Calculations on H migration by the interstitial mechanism in monoclinic ZrO2 in P21/c (path: the lowest for long-range travel within one plane, charge -1) with r2SCAN (remark: not checked against measurements) yield a lowest principal value of the saddle's elastic dipole less the ground state's orientation average (positive if it expands the crystal) of -3.1 eV, a middle principal value of the saddle's elastic dipole less the ground state's orientation average (positive if it expands the crystal) of 0.3 eV and a highest principal value of the saddle's elastic dipole less the ground state's orientation average (positive if it expands the crystal) of 6.3 eV. With HSE06, we obtain for O-vacancy-assisted migration of O-site N in wurtzite beryllium monoxide (path: the lowest for long-range travel within one plane, charge +1) (remark: a rival form or path lies close; not checked against measurements) a lowest principal value of the saddle's elastic dipole less the ground state's orientation average (positive if it expands the crystal) of -7.3 eV, a middle principal value of the saddle's elastic dipole less the ground state's orientation average (positive if it expands the crystal) of 3.8 eV and a highest principal value of the saddle's elastic dipole less the ground state's orientation average (positive if it expands the crystal) of 8.9 eV.